1. gaseous Al(CH3CH(CH2)CH3)2(acac), 10 Pa in 100 Pa of N2, acac: acetylacetonate: unimolecular rate theory on CCSD(T)//PBE0-D3(BJ) (remark: the same calculation in ωB97M-V missed its lab check on main-group rates) log10(total rate constant/s⁻¹) for single-step unimolecular thermal decomposition at 100 °C -15.7, log10(total rate constant/s⁻¹) for single-step unimolecular thermal decomposition at 200 °C -9.5, log10(total rate constant/s⁻¹) for single-step unimolecular thermal decomposition at 300 °C -5.5, log10(total rate constant/s⁻¹) for single-step unimolecular thermal decomposition at 400 °C -2.4, temperature needed for one-step unimolecular decomposition at a total rate of 0.01 s⁻¹ 410 °C